Within r2SCAN+rVV10, a substitutionally disordered alloy of Mn₀.₂₅Mg₀.₇₅Te [P6₃mc] is found to have a mixing energy of 4.9 meV/atom, an interaction parameter of 0.052 eV per shared site, a density of 4.03 g/cm³ and a volume above Vegard's law of 0.2 %. A substitutionally disordered alloy of V₀.₅Ta₀.₅Si₂ [P6₂22] was studied in DFT-r2SCAN, where its mixing energy equals 22.0 meV/atom, its interaction parameter equals 0.265 eV per shared site, its net spin moment equals 0.00 μB/atom, its density equals 7.05 g/cm³ and its volume above Vegard's law equals 0.7 %.